Formula  Symmetry  System  Functional  Surface formation energy [J/m^2]
VMnCoGa  F-43m  (331) surface  r²SCAN  2.0
CeBi₆O₁₂(-321) surface  No. 1  -  r²SCAN  0.5
PdCu6Zn  Fm-3m  (100) surface  r²SCAN  1.6
Bi₂Sb₂Te₃(10-17) surface  No. 166  -  r2SCAN+rVV10  0.4
Ra3Pd2S  Cmmm  (010) surface  r²SCAN  0.3
Sc5SiS4  I4/m  (001) surface  r²SCAN  0.7
LiGaGe₂N₄(103) surface  No. 121  -  r²SCAN  2.1
Y7Cu2P3S5  P3m1  (10-16) surface  r²SCAN  0.8